Calculated properties

[r2SCAN] Al5CuW2 (space group Cmmm, No. 65), with +1.6% equibiaxial strain applied parallel to (110): mean density of states in a window of roughly ±0.4 eV centred on E_F = 0.130 states/eV per atom
[PBEsol] zinc-blende boron phosphide(110) slab (space group F-43m, No. 216), 16.0 Å thick film: electron affinity = 5.20 eV
[r2SCAN] NbNiAl2 (space group I-4m2), (100) surface, 3.8 Å film (remark: doubtful: it includes the strain energy of another functional's geometry): specific surface energy = 1.82 J/m^2
[SevenNet-l3i5 (machine-learned potential)] GeSiCSn (space group P3m1, No. 156): enthalpy of formation = 0.40 eV atom⁻¹
[r2SCAN] WTiCP(11-20) slab (space group R3m, No. 160), 9.4 Å thick film: mean density of states in a window of roughly ±0.2 eV centred on E_F = 0.465 states/eV per atom
[PBE] GaIn3Sb4 (space group Cm, No. 8): softest optical mode frequency at q = 0 (negative if unstable) = 32.79 1/cm
[PBE] MoNb (space group Cmmm, No. 65), neutral niobium-site vacancy (VNb), 32 atoms per supercell: mean radial shift ⟨Δr⟩ of the defect's first neighbours (negative if inward) = -0.062 Å, largest displacement of a host atom = 0.096 Å
[PET-OMAD-S (machine-learned potential)] ZrSiC2(11-20) slab (space group P63mc, No. 186), 4.9 Å thick film (remark: doubtful: the cells may differ in a second way, such as a distortion that only some of them made, so their differences needn't come from the stated change): specific surface energy = 1.50 J/m^2
[BLYP] Mg2SSe (space group P-4m2, No. 115), neutral magnesium-site vacancy (VMg), 32 atoms per supercell: M_tot per cell = 2 Bohr magnetons, max. atomic spin moment m_s = 0.283 Bohr magnetons
[optB88-vdW] GaLaBaO4(100) slab (space group I4mm, No. 107), 4.0 Å thick film: electron affinity = 1.62 eV
[PBE] Mg2PCl (space group R3m, No. 160), sulfur substitutional on chlorine (SCl), at a (0001) biaxial strain of +1.2% (ordered structure's axes), site fraction 1/7: calculated largest eigenvalue gap in the neighborhood of the Fermi level = 0.594 eV, calculated ε(lowest unoccupied) − ε(highest occupied) = 0.000 eV
[LDA] In4As3P (space group P-43m, No. 215): enthalpy of formation = -0.21 eV atom⁻¹